Ga3AlP3N in Pmm2 / rVV10 (remark: doubtful: it includes the strain energy of another functional's geometry) / formation energy referenced to the Pmm2 phases of Ga$_{3}$AlN$_{4}$ and Ga$_{3}$AlP$_{4}$: 99.47 meV atom⁻¹